{"compound": "incorporated water (one molecule, as H2O or two hydroxyls) in amorphous In-Ga-Zn-O with [In]:[Ga]:[Zn] = 1:1:2", "system": "at a site beside a void where it rests at charge 0 as two hydroxyls, with O bonded to Zn at 2.06 Å, Zn at 2.08 Å, In at 2.18 Å, and O bonded to Ga at 1.90 Å, Zn at 2.07 Å", "method": "DD-PBE0", "remark": "a learned potential made the glass; not checked against measurements, and a related check on crystals missed; one site in one model; includes a lasting rearrangement of the glass", "energy difference ΔE (two hydroxyls minus intact molecule) [eV]": -0.62}